DFT results

With r²SCAN, we obtain for the Al4ZnBa3 (0 1 0) surface [Pmmn, #59] a γ_surf of 0.52 J/m^2.